Simulation summary

We ran r²SCAN+U+rVV10 on monoclinic Mn2ZrF8·6H2O (C2/c) and found that its cell volume per atom is 9.0 Å^3/atom.

We ran r2SCAN on tetragonal CaFe4B4 (P42/n) and found that its cell volume per atom is 10.6 Å^3/atom.